DFT results

At the PBEsol level, a freestanding sheet of MoWP₂Br₂ (remark: doubtful: it includes the strain energy of another functional's geometry) shows an enthalpy of mixing from the two-dimensional end members MoPBr and WPBr of the same structure type of -3.273 meV per atom.